Simulation summary

At the transition-state theory on rev-vdW-DF2//r²SCAN+rVV10 level, the reaction O-H* + SiH2I2 → O-SiHI2* + H2 on methylated a-SiO2 (SiOCH model) with 2.8 Si-CH3 and 1.4 OH per nm² (in-plane cell area 1.45 nm², pressure of the gas 10 Pa) (remark: this method missed its lab check on sticking probabilities; one patch of a glass that a learned potential made; the slab may have a lower form; with estimated vibrations) shows a log10 of the net rate per site in s⁻¹ at 150 °C, ignoring competing reactions of -12.9, a log10 of the net rate per site in s⁻¹ at 250 °C, ignoring competing reactions of -10.8, a log10 of the net rate per site in s⁻¹ at 350 °C, ignoring competing reactions of -9.4 and a log10 of the net rate per site in s⁻¹ at 450 °C, ignoring competing reactions of -8.3.

According to transition-state theory on HSE06-D3(BJ)//r²SCAN+rVV10, the reaction O-H* + RuCp2 → O-Ru(C5H5)* + CpH (RuCp2 = bis(cyclopentadienyl)ruthenium) on β-Si3N4(0001) with 6.0 OH and 6.0 NH per nm² (1.50 nm² cell, gas at 10 Pa) (remark: r2SCAN+rVV10 missed its lab check on sticking probabilities; the slab has a lower form) has a log10 of the net rate per site in s⁻¹ at 150 °C, ignoring competing reactions of -19.7, a log10 of the net rate per site in s⁻¹ at 250 °C, ignoring competing reactions of -14.9, a log10 of the net rate per site in s⁻¹ at 350 °C, ignoring competing reactions of -11.8 and a log10 of the net rate per site in s⁻¹ at 450 °C, ignoring competing reactions of -9.8.

According to transition-state theory on r²SCAN+rVV10, the reaction [C6H6N]* + TiCl4 → Cl* + [C6H6N]TiCl3 at a full inhibitor layer of aniline (bound by aniline → C6H6N* + ½ H2; 4.5 per nm²) on bare TiN(100) (1.78 nm² cell, gas at 10 Pa) (remark: not checked against measurements; from a constrained structure, not a true saddle; its electronic state is in doubt; the true top may be higher; with estimated vibrations) has a log10 of the net rate per site in s⁻¹ at 150 °C, ignoring competing reactions of -24.4, a log10 of the net rate per site in s⁻¹ at 250 °C, ignoring competing reactions of -19.9 and a log10 of the net rate per site in s⁻¹ at 350 °C, ignoring competing reactions of -16.9.

According to transition-state theory on r²SCAN+rVV10, the reaction [C5H7O2]* + Mo(C6H6)2 → [C5H7O2]Mo(C6H6)* + C6H6 at a full inhibitor layer of acetylacetone (enol) (bound by Hacac + OH* → C5H7O2* + H2O; 3.6 per nm²), less one molecule per cell, on amorphous Al2O3 surface with an OH density of 7.2 nm⁻² (in-plane cell area 1.11 nm², pressure of the gas 10 Pa) (remark: not checked against measurements; a lower path may exist; a structure isn't fully relaxed; an unconfirmed saddle; one patch of a glass that a learned potential made; the slab has a lower form; with estimated vibrations) has a log10 of the net rate per site in s⁻¹ at 150 °C, ignoring competing reactions of -20.6, a log10 of the net rate per site in s⁻¹ at 250 °C, ignoring competing reactions of -16.5 and a log10 of the net rate per site in s⁻¹ at 350 °C, ignoring competing reactions of -13.7.

At the transition-state theory on r²SCAN+rVV10 level, the reaction MoCl5 → MoCl4* + Cl* at a full inhibitor layer of pyrrole (bound by pyrrole → C4H4N* + ½ H2; 4.6 per nm²) on clean Mo(110) (in-plane cell area 1.54 nm², pressure of the gas 10 Pa) (remark: not checked against measurements; each molecule is taken to wait as the bound ion; from a constrained structure, not a true saddle; the adsorbed precursor is ionized, so this holds only at about one per cell; the inhibitors move aside, over an unknown barrier; the product can fall back, so it assumes a further step that takes 1 s; the top may be a constrained point on the way into the layer; with estimated vibrations) shows a log10 of the net rate per site in s⁻¹ at 250 °C, ignoring competing reactions of -1.8, a log10 of the net rate per site in s⁻¹ at 400 °C, ignoring competing reactions of -0.3 and a log10 of the net rate per site in s⁻¹ at 550 °C, ignoring competing reactions of -0.6.

According to transition-state theory on r²SCAN+rVV10, the reaction Hf(MeCp)2Me(OMe) → Hf(MeCp)2(OMe)* + Me* (Hf(MeCp)2Me(OMe) = methoxo(methyl)bis(methylcyclopentadienyl)hafnium) at a full inhibitor layer of butanethiol (bound by BuSH → C4H9S* + ½ H2; 5.7 per nm²), less one molecule per cell, on bare Ru(0001) (1.57 nm² cell, gas at 10 Pa) (remark: not checked against measurements; a product has no bond to the surface, and might desorb; from a constrained structure, not a true saddle; the product can fall back, so it assumes a further step that takes 1 s; with estimated vibrations) has a log10 of the net rate per site in s⁻¹ at 150 °C, ignoring competing reactions of -24.0, a log10 of the net rate per site in s⁻¹ at 250 °C, ignoring competing reactions of -20.7 and a log10 of the net rate per site in s⁻¹ at 350 °C, ignoring competing reactions of -20.0.

According to transition-state theory on optB88-vdW//r²SCAN+rVV10, the reaction HfCpCl3 → Hf(C5H5)Cl2* + Cl* (HfCpCl3 = trichloro(cyclopentadienyl)hafnium) on amorphous HfO2 surface with an OH density of 6.7 nm⁻² (in-plane cell area 1.19 nm², pressure of the gas 10 Pa) (remark: r2SCAN+rVV10 missed its lab check on sticking probabilities; one patch of a glass that a learned potential made; the product can fall back, so it assumes a further step that takes 1 s) has a log10 of the net rate per site in s⁻¹ at 150 °C, ignoring competing reactions of -3.1, a log10 of the net rate per site in s⁻¹ at 250 °C, ignoring competing reactions of -2.6, a log10 of the net rate per site in s⁻¹ at 350 °C, ignoring competing reactions of -2.2 and a log10 of the net rate per site in s⁻¹ at 450 °C, ignoring competing reactions of -2.7.

According to transition-state theory on optB88-vdW//r²SCAN+rVV10, the reaction [CH3S]* + MoCl5 → Cl* + [CH3S]MoCl4* at a full inhibitor layer of methanethiol (bound by MeSH → CH3S* + ½ H2; 8.1 per nm²) on clean W(110) (in-plane cell area 1.48 nm², pressure of the gas 10 Pa) (remark: not checked against measurements; a lower path may exist; a product has no bond to the surface, and might desorb; each molecule is taken to wait as the bound ion; from a constrained structure, not a true saddle; the adsorbed precursor is ionized, so this holds only at about one per cell; with estimated vibrations) has a log10 of the net rate per site in s⁻¹ at 250 °C, ignoring competing reactions of -17.9, a log10 of the net rate per site in s⁻¹ at 400 °C, ignoring competing reactions of -11.3 and a log10 of the net rate per site in s⁻¹ at 550 °C, ignoring competing reactions of -8.1.

According to transition-state theory on rev-vdW-DF2//r²SCAN+rVV10, the reaction Mo(C6H6)2 → C12H11Mo* + H* (by C-H scission) on clean Co(0001) (in-plane cell area 0.84 nm², pressure of the gas 10 Pa) (remark: this method missed its lab check on sticking probabilities; a higher saddle may lie on the way; a structure isn't fully relaxed; assumes that the H is carried off; crowded by its periodic images; the adsorbed molecule has a nearly broken bond) has a log10 of the net rate per site in s⁻¹ at 150 °C, ignoring competing reactions of 3.4, a log10 of the net rate per site in s⁻¹ at 250 °C, ignoring competing reactions of 4.1, a log10 of the net rate per site in s⁻¹ at 350 °C, ignoring competing reactions of 4.1 and a log10 of the net rate per site in s⁻¹ at 450 °C, ignoring competing reactions of 4.1.

According to transition-state theory on r²SCAN+rVV10, the reaction Si(nPr)(OMe)3 → Si(nPr)(OMe)2* + OMe* (Si(nPr)(OMe)3 = trimethoxy(propyl)silane) on amorphous TiO2 surface with an OH density of 4.1 nm⁻² (in-plane cell area 1.46 nm², pressure of the gas 10 Pa) (remark: this method missed its lab check on sticking probabilities; one patch of a glass that a learned potential made; the product can fall back, so it assumes a further step that takes 1 s) has a log10 of the net rate per site in s⁻¹ at 150 °C, ignoring competing reactions of 0.9, a log10 of the net rate per site in s⁻¹ at 250 °C, ignoring competing reactions of -2.4, a log10 of the net rate per site in s⁻¹ at 350 °C, ignoring competing reactions of -4.8 and a log10 of the net rate per site in s⁻¹ at 450 °C, ignoring competing reactions of -6.4.

At the transition-state theory on optB88-vdW//r²SCAN+rVV10 level, the reaction Ru(EtCp)2 → C14H17Ru* + H* (by C-H scission; Ru(EtCp)2 = bis(ethylcyclopentadienyl)ruthenium) at a full inhibitor layer of trichloro(propyl)silane (bound by Si(nPr)Cl3 → SiC3H7Cl2* + Cl*; 2.0 per nm²) on clean Cu(111) (in-plane cell area 1.48 nm², pressure of the gas 10 Pa) (remark: not checked against measurements; an unconfirmed saddle; assumes that the H is carried off; the inhibitors move aside, over an unknown barrier; with estimated vibrations) shows a log10 of the net rate per site in s⁻¹ at 150 °C, ignoring competing reactions of -3.5, a log10 of the net rate per site in s⁻¹ at 250 °C, ignoring competing reactions of -2.9 and a log10 of the net rate per site in s⁻¹ at 350 °C, ignoring competing reactions of -2.5.